Simulation summary

When magnesium at the silicon position complexed with boron at the silicon position in 4H-SiC (on two quasi-cubic Si lattice sites, total spin moment 1 μB in the -2 charge state and 0 μB in the -3 charge state, a metastable rather than ground state in the -3 charge state) is calculated with DD-r2SCAN (remark: the pair isn't bound at some charges), the configuration-coordinate difference ΔQ between the q = -2 and q = -3 equilibrium geometries is 0.75 amu^½ Å and the ΔR<sub>max</sub> between charge states -2 and -3 is 0.07 Å.